Calculations on Ag2PbFeF8 (space group P2/m, No. 10) with r2SCAN+U shifted to the HSE06 gap yield a refractive index at long wavelengths of 2.39, an electronic permittivity of 5.71, a refractive index at 589 nm of 1.61, a birefringence at long wavelengths of 1.550, a birefringence at 589 nm of 0.619 and an onset of direct absorption at 1 per μm of 0.86 eV.
Calculations on BiCuO2 (space group Immm, No. 71) with r2SCAN shifted to the HSE06 gap yield a refractive index at long wavelengths of 2.45, an electronic permittivity of 5.99, a refractive index at 589 nm of 2.73, a birefringence at long wavelengths of 0.226, a birefringence at 589 nm of 0.490 and an onset of direct absorption at 1 per μm of 2.05 eV.
Calculations on Cs3BaPb2Cl9 (space group P-3m1, No. 164) with r2SCAN+rVV10 shifted to the HSE06 gap yield a refractive index at long wavelengths of 1.76, an electronic permittivity of 3.09, a refractive index at 589 nm of 1.81, a birefringence at long wavelengths of 0.008, a birefringence at 589 nm of 0.009 and a Abbe number of 22.
Calculations on LiTlAl2Br8 (space group P-3, No. 147) with r2SCAN shifted to the HSE06 gap + spin-orbit coupling yield a refractive index at long wavelengths of 1.87, an electronic permittivity of 3.51, a refractive index at 589 nm of 1.92, a birefringence at long wavelengths of 0.010, a birefringence at 589 nm of 0.012 and a Abbe number of 28.